Relaxed structures from a DFT study of the reaction Si-CH3 + CH3OH → Si-OCH3 + CH4 of one molecule with one Si-CH3 bond in hydrogenated amorphous silicon carbide (SiC:H) with 42% H (modelled as Si40C44H60)

They can include metastable forms, forms that only their symmetry keeps from distorting, and reference structures, such as a clean host or a free molecule. Many lattices were held, and may come from another functional. Learned potentials proposed many of the starting structures, and made any amorphous part.

A cell of the film with the gas or its products, at a minimum along the reaction's path (45 C, 64 H, 1 O and 40 Si atoms), relaxed in r2SCAN+rVV10:
150
Lattice="11.5108 0.0147 0.3365 0.017 11.3964 0.351 0.337 0.3487 11.2962" pbc="T T T"
C 2.647 0.71 0.304
H 0.469 6.44 0.312
H 7.235 1.229 0.393
Si 0.903 1.412 0.469
H 10.208 3.712 0.52
H 6.428 8.025 0.544
O 3.66 3.417 0.559
H 8.703 6.173 0.627
C 7.834 0.472 0.948
C 10.946 0.272 1.031
H 3.776 5.404 0.986
Si 10.149 8.039 0.992
H 5.168 10.103 1.127
Si 9.424 1.435 1.277
H 6.663 5.393 1.469
C 9.224 6.535 1.523
Si 1.501 8.87 1.73
H 9.967 5.759 1.768
C 0.854 2.488 2.012
H 1.609 3.286 2.008
C 5.066 10.474 2.154
Si 6.535 0.135 2.31
H 1.714 5.67 2.283
H 4.56 6.682 2.333
Si 3.383 11.389 2.272
H 7.569 4.257 2.45
H 6.524 8.437 2.398
H 6.01 1.523 2.515
H 11.386 2.975 2.487
C 6.96 5.171 2.505
C 11.053 8.86 2.461
H 9.46 1.921 2.688
Si 2.137 7.014 2.751
H 8.109 8.963 2.818
C 2.578 9.832 2.948
Si 10.843 10.64 2.896
H 3.575 2.244 3.013
Si 8.096 6.612 2.968
H 6.053 4.933 3.055
C 4.008 7.173 3.148
C 7.293 8.296 3.163
Si 4.246 9.088 3.24
C 3.173 1.255 3.268
H 9.462 10.805 3.399
Si 1.325 1.446 3.558
H 11.243 4.958 3.835
C 0.464 11.142 4.041
H 3.692 0.902 4.167
C 1.056 7.701 4.223
Si 10.698 8.06 4.232
H 3.937 4.77 4.334
H 1.717 5.04 4.348
C 7.112 10.995 4.386
C 9.206 6.618 4.48
Si 1.627 9.665 4.519
H 8.149 11.305 4.521
H 6.492 0.219 4.717
H 0.465 3.396 4.665
Si 4.34 6.158 4.73
H 8.395 3.683 4.765
Si 6.745 9.187 4.752
H 9.86 2.738 5.035
H 6.288 4.752 4.975
Si 10.293 5.223 4.957
C 4.898 9.241 4.976
H 9.609 0.408 5.099
C 1.062 2.578 5.081
H 2.057 3.026 5.227
Si 1.424 6.183 5.236
C 9.337 3.653 5.33
C 6.101 5.739 5.415
H 4.63 8.275 5.436
H 4.339 0.328 5.842
Si 7.811 6.554 5.835
C 10.414 9.138 5.79
Si 10.831 11.014 5.782
C 3.026 6.582 6.104
C 7.393 8.295 6.301
H 5.798 5.49 6.445
C 11.312 5.903 6.436
C 2.344 9.789 6.414
Si 4.223 10.251 6.384
H 8.089 11.463 6.552
Si 0.419 2.097 6.796
H 3.251 5.847 6.894
Si 8.9 9.133 6.917
Si 11.227 7.77 7.011
Si 2.154 8.019 7.033
C 11.367 0.313 7.085
Si 9.015 3.754 7.16
C 8.278 5.51 7.407
C 8.301 10.881 7.452
H 7.968 2.785 7.592
H 5.221 7.124 7.56
H 1.559 4.561 7.737
H 7.271 5.218 7.752
Si 6.215 8.204 7.761
H 3.612 0.36 7.945
C 5.324 9.837 7.894
Si 1.35 10.74 7.875
H 6.215 1.03 7.972
C 10.638 3.315 8.038
Si 11.615 4.901 7.975
C 9.839 8.072 8.246
H 4.342 2.818 8.428
Si 9.802 11.379 8.444
Si 6.713 11.019 8.453
Si 2.002 2.008 8.593
Si 8.722 6.711 8.787
C 2.543 7.755 8.842
H 4.691 9.801 8.791
C 2.685 11.649 8.846
H 2.379 6.68 9.014
H 3.61 7.932 9.028
C 3.512 2.991 9.126
H 3.314 4.07 9.144
H 11.367 5.745 9.168
C 7.166 7.63 9.309
C 0.472 10.022 9.436
H 5.955 4.317 9.512
Si 10.237 9.412 9.472
C 9.758 0.867 9.702
Si 10.521 2.586 9.805
H 7.209 3.097 9.8
H 6.48 6.91 9.783
C 0.751 1.993 9.946
H 9.249 5.973 9.968
H 7.557 4.815 10.116
Si 1.51 8.654 10.12
C 6.793 4.042 10.157
C 7.072 10.636 10.23
H 11.302 6.94 10.523
H 4.621 10.956 10.472
H 4.389 5.375 10.568
Si 3.171 11.125 10.619
Si 7.535 8.876 10.669
H 5.407 1.877 10.842
H 6.217 11.009 10.795
Si 11.422 11.669 10.796
Si 4.03 2.439 10.87
C 9.327 9.38 11.138
Si 8.622 11.207 11.081
H 6.449 3.931 11.186
H 2.738 5.306 11.244
C 11.834 7.533 11.279
C 2.602 9.492 11.334
C 9.861 3.304 11.41
H 8.865 3.751 11.372
C 3.799 5.112 11.455
H 3.53 8.909 11.489

A cell of the film after the reaction, with the volatile product taken out (44 C, 60 H, 1 O and 40 Si atoms), relaxed in r2SCAN+rVV10:
145
Lattice="11.5108 0.0147 0.3365 0.017 11.3964 0.351 0.337 0.3487 11.2962" pbc="T T T"
C 2.65 0.745 0.299
H 0.468 6.441 0.3
H 7.202 1.203 0.387
Si 0.886 1.434 0.463
H 9.988 3.784 0.464
O 3.628 3.434 0.59
H 8.719 6.162 0.637
H 6.416 8.014 0.551
C 7.811 0.456 0.946
C 10.927 0.291 1.027
Si 10.141 8.042 0.992
H 4.545 5.188 1.093
H 5.147 10.113 1.129
Si 9.385 1.446 1.257
H 6.821 5.217 1.459
C 9.229 6.536 1.535
Si 1.483 8.888 1.726
H 9.98 5.772 1.79
C 0.828 2.5 2.008
H 1.578 3.303 2.002
H 1.741 5.674 2.227
C 5.046 10.484 2.156
Si 6.521 0.13 2.315
H 4.53 6.704 2.316
Si 3.368 11.408 2.273
H 6.473 8.393 2.409
H 6.008 1.52 2.527
H 11.355 2.979 2.479
C 6.998 5.119 2.537
C 11.032 8.875 2.461
H 9.422 1.954 2.66
H 7.588 4.2 2.656
Si 2.122 7.021 2.731
H 8.056 8.951 2.791
C 2.557 9.848 2.945
Si 10.82 10.655 2.892
H 3.549 2.259 3.021
H 6.033 4.957 3.013
Si 8.089 6.602 2.972
C 3.986 7.188 3.139
C 7.259 8.275 3.161
Si 4.224 9.101 3.239
C 3.149 1.269 3.272
H 9.44 10.824 3.393
Si 1.299 1.456 3.554
H 11.202 4.936 3.841
C 0.44 11.15 4.04
H 3.662 0.915 4.174
C 1.036 7.7 4.21
Si 10.678 8.065 4.234
H 3.913 4.779 4.311
H 1.688 5.047 4.324
C 7.098 10.981 4.387
C 9.185 6.618 4.49
Si 1.605 9.673 4.515
H 8.135 11.287 4.525
H 6.479 0.204 4.719
H 0.423 3.398 4.659
Si 4.315 6.164 4.717
H 8.349 3.687 4.783
Si 6.722 9.175 4.751
H 9.81 2.734 5.044
H 6.26 4.755 4.953
Si 10.261 5.216 4.967
C 4.875 9.242 4.976
H 9.584 0.404 5.104
C 1.03 2.588 5.075
H 2.02 3.047 5.217
Si 1.4 6.182 5.224
C 9.291 3.649 5.346
C 6.074 5.738 5.403
H 4.598 8.278 5.431
H 4.319 0.329 5.84
Si 7.781 6.548 5.84
C 10.394 9.137 5.799
Si 10.811 11.015 5.784
C 3 6.58 6.094
C 7.368 8.289 6.305
H 5.766 5.478 6.429
C 11.291 5.898 6.434
C 2.322 9.791 6.414
Si 4.202 10.252 6.383
H 8.066 11.447 6.553
Si 0.394 2.106 6.791
H 3.228 5.843 6.882
Si 8.876 9.122 6.925
Si 11.201 7.761 7.016
Si 2.131 8.018 7.031
C 11.348 0.32 7.084
Si 8.978 3.749 7.177
C 8.236 5.502 7.418
C 8.279 10.87 7.456
H 5.192 7.121 7.552
H 7.937 2.79 7.651
H 1.522 4.588 7.774
H 7.227 5.208 7.765
Si 6.185 8.201 7.761
H 3.593 0.386 7.936
C 5.298 9.835 7.895
Si 1.334 10.752 7.873
H 6.193 1.024 7.976
C 10.612 3.313 8.031
Si 11.577 4.905 7.981
C 9.811 8.049 8.256
H 4.294 2.969 8.434
Si 9.785 11.368 8.441
C 2.65 0.283 8.489
Si 6.691 11.013 8.456
Si 1.98 2.039 8.59
Si 8.679 6.691 8.803
C 2.527 7.757 8.84
H 4.664 9.802 8.791
H 2.353 6.684 9.014
H 3.596 7.923 9.02
C 3.461 3.058 9.145
H 3.205 4.124 9.223
H 11.285 5.747 9.166
C 7.13 7.625 9.311
C 0.459 10.026 9.432
Si 10.223 9.402 9.469
C 9.74 0.855 9.697
Si 10.489 2.579 9.79
H 6.443 6.905 9.788
C 0.724 2.005 9.941
H 9.148 5.924 9.992
Si 1.504 8.667 10.119
C 7.053 10.625 10.232
H 11.301 6.957 10.515
H 4.61 10.986 10.46
Si 3.16 11.156 10.612
Si 7.515 8.867 10.67
H 5.447 2.028 10.772
H 5.387 4.894 10.811
H 6.201 11 10.8
Si 11.405 11.673 10.793
Si 4.023 2.482 10.867
H 3.779 5.657 10.994
C 9.311 9.37 11.133
Si 8.605 11.195 11.078
H 8.706 3.635 11.239
C 11.83 7.543 11.28
C 2.589 9.522 11.329
C 9.745 3.295 11.353
C 4.53 5.027 11.492
H 3.521 8.947 11.493

A cell of the film after the reaction, with the volatile product taken out (44 C, 60 H, 1 O and 40 Si atoms), relaxed in r2SCAN+rVV10:
145
Lattice="11.5108 0.0147 0.3365 0.017 11.3964 0.351 0.337 0.3487 11.2962" pbc="T T T"
C 2.653 0.746 0.301
H 0.475 6.438 0.301
H 7.207 1.197 0.387
Si 0.887 1.432 0.466
H 9.993 3.78 0.466
O 3.578 3.453 0.592
H 8.728 6.156 0.637
H 6.423 8.008 0.553
C 7.815 0.451 0.947
C 10.93 0.287 1.028
Si 10.148 8.039 0.993
H 4.536 5.199 1.06
H 5.151 10.112 1.13
Si 9.388 1.442 1.258
H 6.79 5.258 1.452
C 9.236 6.532 1.535
Si 1.489 8.886 1.727
H 9.987 5.769 1.794
C 0.827 2.497 2.012
H 1.575 3.301 2.006
H 1.743 5.673 2.23
C 5.05 10.482 2.157
Si 6.526 0.128 2.316
H 4.537 6.699 2.319
Si 3.372 11.406 2.275
H 6.487 8.402 2.407
H 6.013 1.519 2.528
H 11.353 2.975 2.484
C 6.993 5.129 2.523
C 11.037 8.872 2.462
H 7.591 4.21 2.601
H 9.424 1.95 2.661
Si 2.128 7.02 2.732
H 8.07 8.953 2.799
C 2.562 9.846 2.947
Si 10.824 10.652 2.893
H 3.552 2.259 3.024
H 6.041 4.947 3.016
Si 8.093 6.602 2.97
C 3.992 7.186 3.14
C 7.269 8.278 3.162
Si 4.229 9.098 3.24
C 3.152 1.267 3.274
H 9.443 10.819 3.395
Si 1.302 1.453 3.557
H 11.207 4.934 3.841
C 0.444 11.146 4.042
H 3.665 0.913 4.176
C 1.042 7.697 4.211
Si 10.684 8.061 4.234
H 3.917 4.776 4.312
H 1.693 5.043 4.325
C 7.102 10.98 4.389
C 9.189 6.614 4.489
Si 1.61 9.67 4.516
H 8.139 11.288 4.527
H 6.482 0.204 4.721
H 0.428 3.395 4.662
Si 4.32 6.161 4.718
H 8.355 3.682 4.78
Si 6.728 9.174 4.753
H 9.816 2.73 5.044
H 6.266 4.752 4.95
Si 10.266 5.212 4.965
C 4.881 9.239 4.976
H 9.589 0.4 5.106
C 1.034 2.585 5.078
H 2.025 3.043 5.22
Si 1.405 6.179 5.225
C 9.296 3.645 5.345
C 6.079 5.734 5.403
H 4.606 8.274 5.432
H 4.326 0.325 5.842
Si 7.785 6.545 5.84
C 10.399 9.132 5.8
Si 10.815 11.011 5.785
C 3.005 6.577 6.095
C 7.373 8.286 6.306
H 5.771 5.471 6.429
C 11.295 5.895 6.433
C 2.327 9.787 6.415
Si 4.207 10.248 6.385
H 8.071 11.443 6.554
Si 0.398 2.101 6.792
H 3.233 5.84 6.883
Si 8.881 9.118 6.926
Si 11.206 7.758 7.017
Si 2.136 8.015 7.032
C 11.353 0.315 7.085
Si 8.982 3.745 7.175
C 8.241 5.498 7.418
C 8.284 10.866 7.457
H 7.941 2.786 7.648
H 5.199 7.115 7.554
H 1.528 4.577 7.76
H 7.233 5.205 7.766
Si 6.191 8.195 7.763
H 3.598 0.385 7.936
C 5.304 9.83 7.896
Si 1.34 10.749 7.875
H 6.198 1.018 7.979
C 10.615 3.31 8.031
Si 11.584 4.9 7.978
C 9.817 8.046 8.257
H 4.29 2.992 8.442
Si 9.79 11.364 8.442
C 2.655 0.28 8.49
Si 6.697 11.007 8.458
Si 1.982 2.034 8.591
Si 8.687 6.686 8.804
C 2.534 7.756 8.841
H 4.669 9.797 8.793
H 2.364 6.683 9.017
H 3.604 7.925 9.019
C 3.453 3.063 9.15
H 3.176 4.123 9.231
H 11.305 5.742 9.165
C 7.137 7.619 9.312
C 0.464 10.023 9.433
Si 10.229 9.398 9.47
C 9.745 0.851 9.698
Si 10.493 2.576 9.791
H 6.45 6.899 9.791
C 0.727 2.002 9.943
H 9.163 5.92 9.99
Si 1.511 8.665 10.12
C 7.058 10.62 10.234
H 11.31 6.954 10.516
H 4.617 10.991 10.461
Si 3.166 11.158 10.613
H 5.164 4.996 10.691
Si 7.522 8.862 10.672
H 5.444 2.062 10.794
H 6.206 10.993 10.803
Si 11.409 11.67 10.795
Si 4.013 2.498 10.876
H 3.587 5.709 11.13
C 9.317 9.366 11.134
Si 8.61 11.19 11.079
H 8.71 3.633 11.241
C 11.838 7.54 11.28
C 2.595 9.522 11.331
C 9.748 3.292 11.355
C 4.41 5.074 11.489
H 3.528 8.948 11.496

A cell of the film with the gas or its products, at a minimum along the reaction's path (45 C, 64 H, 1 O and 40 Si atoms), relaxed in r2SCAN+rVV10:
150
Lattice="11.5108 0.0147 0.3365 0.017 11.3964 0.351 0.337 0.3487 11.2962" pbc="T T T"
H 6.371 3.725 0.348
H 0.652 6.583 0.447
C 2.823 0.861 0.461
H 7.405 1.366 0.529
H 2.35 4.181 0.494
Si 1.074 1.544 0.641
C 3.412 3.955 0.644
H 10.281 3.894 0.66
H 6.622 8.24 0.668
H 8.802 6.389 0.761
H 6.435 6.032 0.925
C 8.009 0.611 1.081
Si 10.331 8.191 1.133
C 11.116 0.407 1.181
H 5.351 10.244 1.258
Si 9.591 1.571 1.42
C 9.38 6.69 1.647
H 3.615 3.972 1.719
H 10.1 5.872 1.808
H 7.64 4.693 1.914
Si 1.691 9.012 1.87
Si 3.553 0.131 2.064
C 0.963 2.586 2.21
H 1.612 3.465 2.262
C 5.252 10.607 2.288
Si 6.723 0.258 2.445
H 1.898 5.809 2.399
H 4.684 6.786 2.427
H 6.614 8.389 2.575
C 11.238 8.995 2.61
H 6.204 1.646 2.675
H 11.452 2.967 2.7
H 9.6 2.059 2.83
C 7.322 5.106 2.877
H 6.232 5.198 2.87
Si 2.319 7.148 2.883
H 8.186 9.024 2.857
Si 11.027 10.772 3.046
C 2.767 9.968 3.092
H 3.76 2.378 3.202
Si 8.33 6.698 3.151
C 4.189 7.296 3.268
C 7.432 8.343 3.302
C 3.354 1.383 3.422
Si 4.433 9.216 3.368
H 7.555 4.322 3.599
H 9.649 10.937 3.554
Si 1.506 1.561 3.727
H 11.432 5.054 4.011
C 0.657 11.264 4.191
H 3.868 1.021 4.32
C 1.252 7.832 4.365
Si 10.899 8.195 4.384
H 4.139 4.902 4.478
H 1.916 5.179 4.489
C 7.312 11.095 4.506
C 9.433 6.755 4.648
Si 1.822 9.793 4.665
H 8.347 11.404 4.65
H 6.691 0.308 4.846
H 0.7 3.539 4.823
Si 4.534 6.298 4.858
Si 6.931 9.292 4.877
H 8.605 3.776 4.98
Si 10.5 5.347 5.139
C 5.085 9.366 5.107
H 9.81 0.544 5.238
C 1.274 2.709 5.245
H 6.452 4.887 5.154
H 10.081 2.865 5.264
H 2.279 3.132 5.392
Si 1.627 6.321 5.383
C 9.544 3.777 5.542
C 6.292 5.892 5.559
H 4.805 8.407 5.573
C 10.616 9.274 5.939
Si 11.029 11.148 5.933
H 4.531 0.469 5.954
Si 8.009 6.693 5.991
C 3.229 6.723 6.243
H 8.283 0.206 6.328
C 7.595 8.438 6.431
Si 4.417 10.394 6.511
H 5.978 5.685 6.595
C 11.525 6.039 6.6
C 2.541 9.928 6.559
Si 0.619 2.243 6.957
H 3.461 5.988 7.03
Si 9.1 9.275 7.059
C 11.566 0.459 7.231
Si 11.433 7.91 7.162
Si 2.358 8.158 7.183
Si 9.215 3.908 7.365
C 8.465 5.662 7.577
C 8.503 11.027 7.585
H 5.421 7.294 7.702
Si 0.316 5.036 7.81
H 8.171 2.959 7.852
H 1.77 4.719 7.926
H 7.454 5.372 7.92
Si 6.417 8.375 7.889
C 5.522 10.003 8.018
Si 1.551 10.886 8.022
H 3.808 0.511 8.096
H 6.418 1.197 8.062
C 10.85 3.469 8.208
C 10.045 8.218 8.39
C 2.864 0.401 8.645
H 4.568 2.848 8.584
Si 6.91 11.187 8.572
Si 10.001 11.526 8.585
Si 2.203 2.159 8.75
Si 8.908 6.88 8.941
H 4.891 9.962 8.916
C 2.744 7.899 8.993
C 3.737 3.119 9.249
H 3.609 4.208 9.209
H 2.587 6.825 9.175
H 3.808 8.082 9.186
H 11.554 5.899 9.331
C 7.375 7.839 9.423
Si 10.436 9.562 9.614
C 0.67 10.169 9.581
C 9.965 1.018 9.84
H 6.667 7.166 9.928
Si 10.729 2.729 9.959
C 0.952 2.142 10.112
H 6.027 4.642 10.104
H 9.419 6.139 10.128
Si 1.707 8.802 10.267
C 7.267 10.827 10.352
H 7.695 5.071 10.534
Si 11.602 0.414 10.593
H 4.819 11.134 10.634
H 11.49 7.101 10.658
Si 7.728 9.068 10.785
Si 3.365 11.287 10.774
C 6.688 4.907 10.934
H 6.42 11.203 10.927
Si 4.132 2.695 11.069
C 0.507 7.671 11.087
H 5.565 2.29 11.191
Si 8.819 11.368 11.209
C 9.521 9.545 11.275
H 8.983 3.803 11.436
C 10.007 3.433 11.538
H 4.305 5.127 11.494
O 6.163 6.089 11.529
C 2.797 9.645 11.478
H 3.722 9.058 11.633

A cell of the film with the gas or its products, at a minimum along the reaction's path (45 C, 64 H, 1 O and 40 Si atoms), relaxed in r2SCAN+rVV10:
150
Lattice="11.5108 0.0147 0.3365 0.017 11.3964 0.351 0.337 0.3487 11.2962" pbc="T T T"
H 4.482 4.631 0.3
H 3.383 8.723 0.386
C 2.818 0.871 0.514
H 0.661 6.575 0.488
H 7.411 1.362 0.582
Si 1.067 1.552 0.681
H 10.369 3.85 0.725
H 2.793 4.368 0.7
H 6.617 8.164 0.736
C 3.792 3.921 0.77
H 8.886 6.315 0.812
C 8.008 0.606 1.141
C 11.118 0.407 1.234
Si 10.338 8.177 1.18
H 5.344 10.253 1.318
Si 9.595 1.565 1.479
H 6.838 5.534 1.672
C 9.41 6.673 1.708
H 4.053 3.838 1.829
Si 1.687 9.011 1.92
H 10.151 5.895 1.951
Si 3.543 0.133 2.123
C 0.999 2.611 2.238
H 1.707 3.448 2.27
C 5.242 10.618 2.347
H 1.919 5.807 2.441
Si 6.711 0.274 2.504
H 4.721 6.797 2.5
H 7.773 4.397 2.629
H 6.69 8.55 2.592
H 6.189 1.665 2.708
H 11.513 3.058 2.722
C 7.155 5.304 2.7
C 11.239 8.995 2.652
H 9.618 2.049 2.891
Si 2.328 7.15 2.93
H 8.273 9.104 2.985
C 2.76 9.968 3.144
Si 11.02 10.769 3.095
Si 8.286 6.751 3.157
H 3.766 2.365 3.304
H 6.262 5.057 3.266
C 4.196 7.303 3.326
C 7.471 8.431 3.349
Si 4.431 9.221 3.428
C 3.342 1.372 3.494
H 9.639 10.929 3.601
Si 1.493 1.569 3.772
H 11.431 5.095 4.023
C 0.644 11.269 4.239
H 3.836 0.982 4.392
C 1.244 7.832 4.407
Si 10.884 8.193 4.42
H 4.132 4.904 4.523
H 1.907 5.176 4.531
C 7.291 11.134 4.577
C 9.397 6.76 4.666
Si 1.81 9.794 4.714
H 8.327 11.449 4.713
H 6.669 0.353 4.91
H 0.652 3.535 4.87
Si 4.533 6.296 4.916
Si 6.93 9.323 4.94
H 8.582 3.825 4.952
Si 10.481 5.363 5.144
H 10.043 2.877 5.226
H 6.478 4.887 5.186
C 5.082 9.374 5.165
H 9.793 0.541 5.292
C 1.24 2.712 5.289
H 2.239 3.152 5.437
Si 1.615 6.318 5.423
C 9.523 3.795 5.518
C 6.292 5.881 5.61
H 4.816 8.409 5.626
H 4.528 0.463 6.034
Si 8.003 6.696 6.026
C 10.603 9.271 5.979
Si 11.012 11.145 5.979
C 3.215 6.718 6.29
H 8.258 0.209 6.395
C 7.582 8.438 6.488
H 5.992 5.649 6.647
C 11.502 6.04 6.623
C 2.53 9.926 6.61
Si 4.41 10.385 6.576
Si 0.587 2.235 6.999
H 3.446 5.986 7.081
Si 9.088 9.272 7.107
Si 11.418 7.908 7.2
Si 2.343 8.154 7.228
C 11.547 0.45 7.281
Si 9.193 3.906 7.347
C 8.479 5.663 7.591
C 8.486 11.021 7.645
H 5.406 7.275 7.745
H 8.141 2.938 7.768
Si 0.289 5.022 7.824
H 1.74 4.681 7.903
H 7.471 5.384 7.947
Si 6.406 8.343 7.953
H 3.79 0.522 8.144
C 5.512 9.979 8.086
Si 1.535 10.882 8.072
H 6.406 1.174 8.168
C 10.81 3.457 8.236
C 10.036 8.22 8.434
H 4.451 2.942 8.596
Si 6.899 11.158 8.646
Si 9.982 11.518 8.641
C 2.847 0.404 8.695
Si 2.157 2.147 8.801
Si 8.917 6.861 8.969
C 2.734 7.9 9.037
H 4.877 9.94 8.982
H 2.575 6.827 9.222
H 3.801 8.079 9.218
C 3.658 3.148 9.332
H 3.425 4.222 9.325
H 5.334 4.332 9.364
H 11.579 5.885 9.355
O 6.099 4.911 9.499
C 7.364 7.777 9.494
C 0.657 10.169 9.634
Si 10.424 9.554 9.666
C 9.935 1.007 9.899
H 7.284 3.215 9.858
H 6.679 7.039 9.941
Si 10.688 2.727 10.005
H 9.461 6.131 10.149
C 0.916 2.139 10.158
H 7.997 4.808 10.203
C 7.083 4.217 10.26
Si 1.703 8.804 10.313
C 7.255 10.773 10.423
Si 11.579 0.412 10.646
H 11.497 7.095 10.701
H 4.808 11.144 10.678
Si 3.355 11.291 10.822
Si 7.72 9.011 10.857
H 6.398 11.142 10.988
H 5.573 2.127 11.077
Si 4.178 2.653 11.115
C 0.515 7.663 11.13
H 6.797 4.128 11.318
C 9.513 9.519 11.331
Si 8.802 11.341 11.274
C 2.79 9.652 11.527
C 10.028 3.437 11.616
H 9.028 3.875 11.6

A cell of the film with the gas or its products, at a minimum along the reaction's path (45 C, 64 H, 1 O and 40 Si atoms), relaxed in r2SCAN+rVV10:
150
Lattice="11.5108 0.0147 0.3365 0.017 11.3964 0.351 0.337 0.3487 11.2962" pbc="T T T"
H 2.557 4.383 0.28
C 2.863 0.903 0.353
H 0.633 6.603 0.36
H 7.426 1.381 0.456
Si 1.097 1.566 0.524
C 3.576 4.03 0.478
H 10.203 3.923 0.573
H 6.592 8.287 0.632
H 8.879 6.352 0.695
H 7.309 5.118 0.92
H 6.012 6.334 0.922
C 8.005 0.614 1.018
Si 10.316 8.213 1.048
C 11.147 0.412 1.07
H 5.28 10.156 1.147
Si 9.615 1.562 1.326
C 6.493 5.545 1.517
H 3.738 4.054 1.559
C 9.387 6.712 1.596
H 5.764 4.759 1.713
Si 1.653 9.034 1.788
H 10.12 5.943 1.879
Si 3.544 0.125 1.969
H 7.288 3.015 2.011
C 1.016 2.621 2.083
H 1.728 3.454 2.119
C 5.209 10.529 2.174
Si 6.638 0.236 2.317
H 1.818 5.829 2.304
H 5.936 1.537 2.387
H 4.63 6.781 2.39
H 6.98 8.948 2.423
C 11.198 9.025 2.532
H 11.532 3.074 2.556
H 9.765 2.015 2.728
O 6.937 6.049 2.759
Si 2.254 7.16 2.802
C 7.494 3.261 3.048
Si 8.28 6.984 3.018
C 2.732 9.978 3.012
Si 11.017 10.807 2.953
H 3.764 2.369 3.123
H 8.243 4.047 3.084
H 8.524 9.368 3.102
C 4.111 7.29 3.21
C 3.345 1.377 3.336
C 7.654 8.705 3.251
Si 4.388 9.19 3.29
H 6.564 3.599 3.507
H 9.638 11.02 3.454
Si 1.494 1.583 3.626
H 7.856 2.382 3.572
H 11.326 5.068 3.926
C 0.626 11.292 4.107
H 8.222 0.176 4.202
H 3.851 1.005 4.235
C 1.194 7.854 4.282
Si 10.848 8.227 4.31
H 4.084 4.897 4.42
H 1.838 5.204 4.389
C 7.197 11.256 4.455
C 9.321 6.78 4.555
Si 1.781 9.812 4.58
H 0.563 3.514 4.696
H 6.579 0.514 4.752
H 6.49 5.052 4.782
Si 4.481 6.297 4.791
Si 6.915 9.434 4.834
H 8.462 3.911 5.022
C 5.064 9.378 5.018
C 1.205 2.739 5.128
H 9.902 2.901 5.145
Si 10.398 5.377 5.056
H 9.769 0.568 5.15
H 2.178 3.239 5.253
Si 1.561 6.338 5.296
C 6.249 5.893 5.439
C 9.439 3.828 5.498
H 4.851 8.407 5.493
Si 10.99 11.176 5.846
H 4.486 0.468 5.876
Si 7.925 6.731 5.916
C 10.57 9.301 5.872
C 3.163 6.723 6.165
H 8.243 0.23 6.253
H 5.971 5.414 6.395
C 7.544 8.488 6.37
Si 4.376 10.392 6.427
C 11.451 6.065 6.506
C 2.499 9.933 6.47
Si 0.584 2.269 6.854
H 3.384 5.988 6.955
Si 9.056 9.299 6.997
C 11.533 0.484 7.143
Si 11.373 7.924 7.091
Si 2.309 8.165 7.101
Si 9.166 3.936 7.318
C 8.397 5.692 7.507
C 8.465 11.055 7.513
H 5.397 7.276 7.595
Si 0.257 5.067 7.721
H 8.132 2.988 7.83
H 1.715 4.775 7.845
Si 6.364 8.377 7.826
H 7.389 5.392 7.85
C 5.476 10.007 7.946
Si 1.518 10.903 7.927
H 3.78 0.519 7.988
H 6.363 1.202 7.998
C 10.817 3.488 8.127
C 9.983 8.222 8.327
H 4.55 2.869 8.444
C 2.838 0.421 8.542
Si 6.87 11.198 8.499
Si 9.971 11.545 8.503
Si 2.188 2.183 8.636
H 4.838 9.987 8.839
Si 8.844 6.879 8.886
C 2.719 7.918 8.909
C 3.73 3.139 9.122
H 3.606 4.229 9.079
H 2.571 6.844 9.098
H 3.785 8.111 9.081
H 11.474 5.929 9.238
C 7.296 7.818 9.392
Si 10.403 9.575 9.528
C 0.643 10.18 9.482
C 9.951 1.027 9.764
Si 10.715 2.743 9.873
H 6.608 7.099 9.868
C 0.945 2.16 10.005
H 9.32 6.112 10.075
Si 1.685 8.826 10.179
C 7.243 10.835 10.278
Si 11.6 0.426 10.491
H 4.799 11.112 10.514
H 11.47 7.127 10.572
Si 7.69 9.076 10.73
Si 3.354 11.313 10.671
Si 4.186 2.725 10.93
H 6.401 11.214 10.857
H 5.638 2.366 11.007
C 0.491 7.693 11.002
Si 8.802 11.377 11.133
C 9.493 9.55 11.191
H 8.932 3.766 11.318
H 4.593 5.101 11.306
C 9.971 3.435 11.446
C 2.76 9.684 11.395
H 3.687 9.101 11.561
